Calculated properties

Hf3W on amorphous ZrO2 by DFT (r2SCAN) (remark: a learned potential made the glass) → Φm of the separated electrode 3.56 eV, rigid work of separation 4.17 J/m²